First-principles data

silicon (Si), substitutional potassium impurity (KSi); r2SCAN (remark: this charge state isn't settled; may be far off, from a poor partition); Bader charge of the K atom in charge state +2: 0.74 e; Bader charge of the K atom in charge state +1: 0.72 e
CuAu-ordered GaAlAs$_{2}$, potassium in an interstitial position (K$_\text{i}$), alloy with ordered site occupancies; r2SCAN; Bader charge of the K atom in charge state +1: 0.59 e
polar orthorhombic zirconia, potassium substitutional on zirconium (KZr); r2SCAN (remark: this charge state isn't settled); Bader charge of the K atom in charge state +3: 0.83 e; Bader charge of the K atom in charge state 0: 0.83 e; Bader charge of the K atom in charge state -1: 0.82 e; Bader charge of the K atom in charge state -3: 0.80 e
magnesium oxide (MgO), potassium substitutional on magnesium (KMg); r2SCAN; Bader charge of the K atom in charge state -1: 0.69 e